{"formula": "thermal ALD of MoSi2 on Si-terminated hexagonal MoSi2(10-11) from Mo((CH3)3CN)2(N(CH3)2)2, then Si2Cl6, then H2", "case": "doses: 10 Pa for 2 s then 100 Pa for 10 s then 100 Pa for 10 s, with 5 s purges", "xc": "a mean-field microkinetic model on r²SCAN+rVV10//rev-vdW-DF2 (worse than guessing on published processes)", "remark": "this model missed its lab check; growth from the precursor alone may be false; the model has no sink for the precursor's carbon, so any that stays limits growth; some by-products' volatility is assumed; saturation is unsure, as dense layers rebuild the surface; no growth of MoSi2, with solid C favoured; that may be false, as this functional puts deposition too far uphill; not yet steady", "net Mo deposition per ALD cycle at 200 °C [atoms/nm²]": 0.13, "net Si deposition per ALD cycle at 200 °C [atoms/nm²]": 0.016}